rhombohedral GaLaO₃
functional: r2SCAN meta-GGA
electronic permittivity by r2SCAN: 4.65

ZrCuLiS₃ (Cmc2₁, orthorhombic)
functional: r2SCAN+rVV10
lowest optical vibration at Γ: 62 cm⁻¹
highest vibration at Γ, with the longitudinal shift: 365 cm⁻¹
mean frequency of the polar vibrations: 82 cm⁻¹

PtPdNb (Imm2, orthorhombic)
functional: r2SCAN meta-GGA
formation energy: -0.63 eV/atom

Cd2SbI (Pna21)
functional: DD-r2SCANH with spin-orbit coupling
theoretical band gap: 1.70 eV

BeLiP (P4/nmm, tetragonal), temperature: 600, doping: 20
functional: r2SCAN meta-GGA
ratio of the best axis's power factor to that of a mix of grains, with holes: 1.18

ZrCu₂Rb₂S₄ (C2/m, monoclinic)
functional: a calculation of effective masses (r2SCAN on HSE06's structure, without spin-orbit coupling)
hole mass in the lightest direction: 0.40 mₑ
holes' distance to the next band at their edge: 0.43 eV
electrons' least distance to the next band, among the states near their edge: 1.24 eV
holes' least distance to the next band, among the states near their edge: 0.34 eV
distance from the electrons' edge to the other spin's: 0.00 eV
distance from the holes' edge to the other spin's: 0.00 eV

Al₂NiY (Cmcm, orthorhombic)
functional: DFT (PBEsol)
phonon-limited resistivity at 300 K along the best direction: 14.88 μΩ cm
ratio of the highest to the lowest resistivity by direction: 2.11
phonon-limited resistivity at 77 K by Ziman's formula: 2.99 μΩ cm
rise of the phonon-limited resistivity with temperature at 300 K: 0.375 % per K
Drude lifetime of the electrons at 300 K: 15.3 fs
plasma energy in PBEsol: 3.80 eV

sulvanite-type VCu₃Te₄, temperature: 300
functional: Boltzmann equation in r2SCAN
mean lattice thermal conductivity at 300 K by the Boltzmann equation in r2SCAN: 6.36 W/(m K)
lattice thermal conductivity in its worst direction at 300 K by the Boltzmann equation in r2SCAN: 6.36 W/(m K)
ratio of the best direction's lattice thermal conductivity to the worst's at 300 K by the Boltzmann equation in r2SCAN: 1.00
mean width of the phonons, as a share of their frequency, at 300 K by the Boltzmann equation in r2SCAN: 0.8 %
share of the lattice thermal conductivity that is tunnelling between modes at 300 K by the Boltzmann equation in r2SCAN: 1 %

SnMgSb₂ (P-4m2, tetragonal)
functional: PBEsol, quasi-harmonic to first order
mean linear thermal expansion at 300 K by PBEsol: 3.4 10⁻⁶/K
mean linear thermal expansion from 300 to 1000 K by PBEsol: 4.1 10⁻⁶/K
mean Grüneisen parameter at 300 K by PBEsol: 0.35
thermal pressure coefficient at 300 K by PBEsol: 0.40 MPa/K

HfGeSi (Cmcm, orthorhombic)
functional: r2SCAN meta-GGA
volume: 17.0 Å³/atom

CdRbAs (P4/nmm, tetragonal)
functional: r2SCAN+rVV10 with independent particles and r2SCAN+rVV10's gap
electronic permittivity by independent particles: 9.49
spread of the onset of absorption between polarisations: 0.62 eV

Sn₂In₂Ca (Cmmm, orthorhombic), wavelength: 300, thickness: 10
functional: PBE, for the best-conducting or the mean polarisation
energy of the lowest plasmon for the best-conducting or the mean polarisation: 11.89 eV

KICl4 (P4/mcc)
functional: r2SCAN meta-GGA
theoretical Kane energy of the transition across the least direct gap: 0.00 eV

PbTl₂S₂ (P-3m1, trigonal)
functional: optB86b-vdW
magnetic moment: 0.00 μB/atom

TaThLaO₆ (P-62c, hexagonal)
functional: r2SCAN meta-GGA
largest longitudinal piezoelectric stress coefficient: 0.21 C/m²
largest longitudinal piezoelectric strain coefficient: 1.7 pC/N
largest longitudinal piezoelectric voltage coefficient: 9.3 mV m/N
largest piezoelectric shear coefficient: 3.4 pC/N
hydrostatic piezoelectric coefficient: 0.0 pC/N
largest coupling of a longitudinal thickness vibration: 0.1 %

TlRb₂SbO₃ (P2₁3, cubic)
functional: r2SCAN meta-GGA
magnetic moment: 0.00 μB/atom